{"formula": "RbUO3Cl", "sg": "P21/m", "xc": "r2SCAN", "field gradient Vzz (Cl) [×10²¹ V/m²]": -5.65, "field gradient's asymmetry (Cl)": 0.36, "quadrupole coupling size (Cl) [MHz]": 11.2, "highest NQR line (Cl) [MHz]": 5.70}
{"formula": "orthorhombic CuY2Zn5", "sg": "Cmcm, No. 63", "xc": "r2SCAN", "field gradient Vzz (Cu) [×10²¹ V/m²]": 4.18, "field gradient's asymmetry (Cu)": 0.11, "quadrupole coupling size (Cu) [MHz]": 22.2, "highest NQR line (Cu) [MHz]": 11.1}
{"formula": "trigonal Fe3B7O13I boracite", "xc": "r2SCAN+U", "field gradient Vzz (Fe) [×10²¹ V/m²]": 15.2, "field gradient's asymmetry (Fe)": 0.70, "field gradient Vzz (I) [×10²¹ V/m²]": 3.25, "field gradient's asymmetry (I)": 0.22, "quadrupole coupling size (I) [MHz]": 54.0, "highest NQR line (I) [MHz]": 16.0}
{"formula": "monoclinic Cu2La3Ni4", "sg": "C2/m, No. 12", "xc": "r2SCAN", "field gradient Vzz (Cu) [×10²¹ V/m²]": 5.42, "field gradient's asymmetry (Cu)": 0.09, "quadrupole coupling size (Cu) [MHz]": 28.8, "highest NQR line (Cu) [MHz]": 14.4}
{"formula": "orthorhombic calcium gallate", "sg": "Ama2, No. 40", "xc": "r2SCAN", "field gradient Vzz (Ca) [×10²¹ V/m²]": 2.53, "field gradient's asymmetry (Ca)": 0.44, "quadrupole coupling size (Ca) [MHz]": 2.50, "highest NQR line (Ca) [MHz]": 0.525, "field gradient Vzz (Ga) [×10²¹ V/m²]": -3.86, "field gradient's asymmetry (Ga)": 0.85}
{"formula": "orthorhombic ordered Hf0.5Zr0.5Ni", "sg": "Amm2, No. 38", "xc": "r2SCAN", "field gradient Vzz (Hf) [×10²¹ V/m²]": -3.82, "field gradient's asymmetry (Hf)": 0.56, "quadrupole coupling size (Hf) [MHz]": 312, "highest NQR line (Hf) [MHz]": 64.6, "field gradient Vzz (Zr) [×10²¹ V/m²]": 2.75, "field gradient's asymmetry (Zr)": 0.90}
{"formula": "Fr2MoOCl5", "sg": "I4mm", "xc": "r2SCAN+U+rVV10", "field gradient Vzz (O) [×10²¹ V/m²]": -4.94, "field gradient's asymmetry (O)": 0.00, "quadrupole coupling size (O) [MHz]": 3.06, "highest NQR line (O) [MHz]": 0.918}
{"formula": "TlH4Cl", "sg": "C2/m", "xc": "r2SCAN+rVV10", "field gradient Vzz (Tl) [×10²¹ V/m²]": 23.2, "field gradient's asymmetry (Tl)": 0.03, "field gradient Vzz (Cl) [×10²¹ V/m²]": -3.85, "field gradient's asymmetry (Cl)": 0.05, "quadrupole coupling size (Cl) [MHz]": 7.61, "highest NQR line (Cl) [MHz]": 3.81}
{"formula": "hexagonal Ga2MnZr6", "sg": "P-62m, No. 189", "xc": "r2SCAN", "field gradient Vzz (Mn) [×10²¹ V/m²]": 4.57, "field gradient's asymmetry (Mn)": 0.14, "quadrupole coupling size (Mn) [MHz]": 36.5, "highest NQR line (Mn) [MHz]": 10.9, "field gradient Vzz (Ga) [×10²¹ V/m²]": 8.66, "field gradient's asymmetry (Ga)": 0.01}
{"formula": "cubic Ga3Ge", "sg": "Pm-3m, No. 221", "xc": "r2SCAN", "field gradient Vzz (Ga) [×10²¹ V/m²]": 0.16, "field gradient's asymmetry (Ga)": 0.00, "quadrupole coupling size (Ga) [MHz]": 0.659, "highest NQR line (Ga) [MHz]": 0.330, "field gradient Vzz (Ge) [×10²¹ V/m²]": 0.00}
{"formula": "C12H15NO6", "sg": "P21", "xc": "r2SCAN+rVV10", "field gradient Vzz (N) [×10²¹ V/m²]": -7.27, "field gradient's asymmetry (N)": 0.48, "quadrupole coupling size (N) [MHz]": 3.59, "highest NQR line (N) [MHz]": 3.13}
{"formula": "rhombohedral AgPdSc4Zn2", "sg": "R-3m, No. 166", "xc": "r2SCAN", "field gradient Vzz (Zn) [×10²¹ V/m²]": 0.16, "field gradient's asymmetry (Zn)": 0.00, "quadrupole coupling size (Zn) [MHz]": 0.483, "highest NQR line (Zn) [MHz]": 0.145}